First-principles data

According to DFT-PBEsol, Pt_Ir in Ca2La2Ir (P2/m, monoclinic) (substituted fraction x = 1/6) has a substitution energy E_sub of -0.57 eV. At the DFT-PBEsol level, a Sc2CrH6(111) slab (Fm-3m, cubic) (film thickness 15.0 Å) shows a calculated VBM–CBM gap of 0.70 eV. According to DFT (r2SCAN), a Ti2Te3(100) slab (C2/m, monoclinic) (film thickness 12.0 Å) has a surface energy γ of 0.12 J/m2. At the LAK level, Ag substituting for Zn in Mg2ZnO3 (P-3m1) (1 in 4) (remark: doubtful: it includes the strain energy of another functional's geometry) shows a substitution energy E_sub of 4.00 eV. At the DFT-PBEsol level, the (11-20) surface of CuCoS2 (R-3m) (5.0 Å film) shows a WF of 5.17 eV. At the HISS level, ScCuSe2 (P3m1, trigonal) shows a calculated minimum vertical band gap of 2.806 eV. At the DFT (LDA) level, the (010) surface of SrSn5 (Immm) (13.9 Å film) (remark: doubtful: it includes the strain energy of another functional's geometry) shows a surface energy γ of 0.80 J/m2. At the MACE-MPA-0 (machine-learned potential) level, YFe4As2 (P42/mnm, tetragonal) shows a V/N of 14.3 Å³/atom.